DFT results

WC run on NbS2 (P63/mmc), sheet, 4 layers finished: mean density of states in a window of roughly ±0.2 eV centred on EF = 0.839 states/eV per atom
PBE+D3(BJ) run on TiSSe (#160) (remark: doubtful) finished: mean density of states in a window of roughly ±0.2 eV centred on EF = 0.250 states/eV per atom
DFT (PBEsol) run on L12-ordered Fe3Pt(111), 4.2 Å film finished: mean density of states in a window of roughly ±0.2 eV centred on EF = 1.192 states/eV per atom, spin polarisation near the Fermi level = -73.82 %, maximum atom-resolved spin moment = 2.796 Bohr magnetons
DFT (PBEsol) run on Ti2Al2CN(010) (#44), 8.3 Å film finished: mean density of states in a window of roughly ±0.2 eV centred on EF = 0.410 states/eV per atom
DFT (PBE) run on TiWSi4 (F222), (110) surface, 4.0 Å film finished: mean density of states in a window of roughly ±0.2 eV centred on EF = 0.580 states/eV per atom
DFT (PBEsol) run on IrPtGe2 (#31) finished: mean density of states in a window of roughly ±0.2 eV centred on EF = 0.150 states/eV per atom
DFT (LDA) run on W3Mo(010) (#65), 6.7 Å film (remark: doubtful) finished: mean density of states in a window of roughly ±0.2 eV centred on EF = 0.927 states/eV per atom
DFT (PBE) run on SrRh2Ge2(101) (#139), 3.9 Å film finished: mean density of states in a window of roughly ±0.2 eV centred on EF = 0.770 states/eV per atom
DFT (PBE) run on PdAu(11-20) (#166), 5.7 Å film (remark: doubtful) finished: mean density of states in a window of roughly ±0.2 eV centred on EF = 1.031 states/eV per atom
PBE+D3(BJ) run on AgCuIn4(100) (#97), 10.3 Å film finished: mean density of states in a window of roughly ±0.2 eV centred on EF = 0.493 states/eV per atom
revPBE run on LaSn2(100) (#65), 9.1 Å film (remark: doubtful) finished: mean density of states in a window of roughly ±0.2 eV centred on EF = 0.338 states/eV per atom
DFT (PBEsol) run on NiPtGeSi(100) (#31), 7.1 Å film finished: mean density of states in a window of roughly ±0.2 eV centred on EF = 0.420 states/eV per atom
DFT (PBEsol) run on Ag2PdSn(11-20) (#156), 4.6 Å film (remark: doubtful) finished: mean density of states in a window of roughly ±0.2 eV centred on EF = 0.492 states/eV per atom
DFT (PBEsol) run on LiMoC2 (R-3m), (11-20) surface, 4.6 Å film finished: mean density of states in a window of roughly ±0.2 eV centred on EF = 0.480 states/eV per atom
DFT (PBEsol) run on GaAl3N3P (#156) finished: mean density of states in a window of roughly ±0.2 eV centred on EF = 0.070 states/eV per atom
DFT (LDA) run on Al2Cu(0001) (#164), 18.7 Å film finished: mean density of states in a window of roughly ±0.2 eV centred on EF = 0.387 states/eV per atom
DFT (PBEsol) run on ThRhAl(10-10) (#189), 12.3 Å film finished: mean density of states in a window of roughly ±0.2 eV centred on EF = 0.708 states/eV per atom
DFT (PBEsol) run on TiTaSi4(010) (#38), 5.3 Å film finished: mean density of states in a window of roughly ±0.2 eV centred on EF = 0.637 states/eV per atom
DFT (LDA) run on HfSnSe4 (#10), two-dimensional crystal, 1 layer finished: mean density of states in a window of roughly ±0.2 eV centred on EF = 0.230 states/eV per atom
DFT (LDA) run on ScS, thin (001)-oriented layer, about 8 Å thick, with Y for the outermost Sc (remark: doubtful) finished: mean density of states in a window of roughly ±0.2 eV centred on EF = 0.322 states/eV per atom
DFT (PBE) run on GeSi4C (#156) finished: mean density of states in a window of roughly ±0.2 eV centred on EF = 0.120 states/eV per atom
DFT (PBE) run on Ni2GeSi (Pmc21) finished: mean density of states in a window of roughly ±0.2 eV centred on EF = 0.301 states/eV per atom
PW91 run on C11b NbSi2 finished: mean density of states in a window of roughly ±0.2 eV centred on EF = 0.324 states/eV per atom, mean Fermi velocity ⟨vF⟩ = 6.569 10⁵ m/s
DFT (PBEsol) run on Ag2CuIn(100) (#119), 6.1 Å film (remark: doubtful) finished: mean density of states in a window of roughly ±0.2 eV centred on EF = 0.330 states/eV per atom
DFT (PBE) run on B1 ZrN finished: mean density of states in a window of roughly ±0.2 eV centred on EF = 0.339 states/eV per atom, mean Fermi velocity ⟨vF⟩ = 10.04 10⁵ m/s
DFT (r2SCAN) run on Sc2Pt3Si2(010) (#55), 4.3 Å film finished: mean density of states in a window of roughly ±0.2 eV centred on EF = 0.591 states/eV per atom
DFT (LDA) run on TiVP2Te6 (C2), sheet, 1 layer finished: mean density of states in a window of roughly ±0.2 eV centred on EF = 0.878 states/eV per atom, spin polarisation near the Fermi level = 40.04 %, maximum atom-resolved spin moment = 2.015 Bohr magnetons
DFT (LDA) run on CuO(101) (#131), 10.3 Å film finished: mean density of states in a window of roughly ±0.2 eV centred on EF = 0.563 states/eV per atom
DFT (LDA) run on Ta3B2, thin (100)-oriented layer, about 9 Å thick finished: mean density of states in a window of roughly ±0.2 eV centred on EF = 0.532 states/eV per atom
DFT (PBE) run on Hf4CN(100) (#65), 7.6 Å film finished: mean density of states in a window of roughly ±0.2 eV centred on EF = 0.836 states/eV per atom
rVV10 run on 2H-TaS2, two-dimensional crystal, 1 layer finished: mean density of states in a window of roughly ±0.2 eV centred on EF = 0.827 states/eV per atom
LDA+U run on CuSnO2 (#99) (remark: doubtful) finished: mean density of states in a window of roughly ±0.2 eV centred on EF = 0.432 states/eV per atom, mean Fermi velocity ⟨vF⟩ = 3.296 10⁵ m/s